At the PET-OMat-S (machine-learned potential) level, Ag2CuZn (C2/m, monoclinic) shows a formation energy from the elements of 0.02 eV/atom.